Computed values

C dangling bond back-bonded to three Si atoms near the interface of SiO₂ on the polar faces of 4H-SiC (model 2), 0.9 Å into the 4H-SiC from interface 2, the C face, (000-1), of 4H-SiC against SiO2; TASK (remark: one site in one model; shallow levels aren't counted); favored charge state with the Fermi energy at the 4H-SiC VBM 0.00 e; equilibrium defect charge with EF aligned to the bottom of the conduction band of 4H-SiC -1 e